DFT results

Formula, Functional, Remark, Reaction energy with each species adsorbed separately [eV]
dissociation of adsorbed CH3F into adsorbed CH3 and F on Mo(110), optB88-vdW//rev-vdW-DF2, not checked against measurements, -2.24